formula & symmetry & case & theory & remark & Fermi contact term for ⁶⁹Ga [MHz] & ⁶⁹Ga anisotropic hyperfine parameter b (A∥ = a + 2b) [MHz] \\
\hline
wurtzite GaN & P63mc & interstitial F next to interstitial F, charge -1, spin 1/2, about Cs symmetry, nucleus: Ga with 4 N at 1.92 to 1.95 Å, 4.02 Å from the atom with the most spin, mean of 2 alike & r²SCAN on HSE06 geometries & the isotropic part lacks core polarization; in a test radical the isotropic part was over 25% off the all-electron value & -4.20 & 1.09 \\